DD-PBE0 on HSE06 geometries run on rutile SnO2 (P42/mnm), tin monovacancy paired with an oxygen monovacancy, charge -1, spin 1/2, about C1 symmetry, nucleus: Sn with 6 O at 2.02 to 2.08 Å, 3.93 Å from the atom with the most spin (remark: the isotropic part lacks core polarization) finished: a_iso(¹¹⁹Sn) = 19.6 MHz, axial component b of the tin-119 hyperfine tensor (A∥ = A_iso + 2b) = -0.37 MHz